Ti2SiGe (space group No. 47), +2% (001) biaxial strain by LDA => volume 14.7 Å³ per atom
CrHfCN (space group No. 123) by MACE-MPA-0 (machine-learned potential) => volume 10.4 Å³ per atom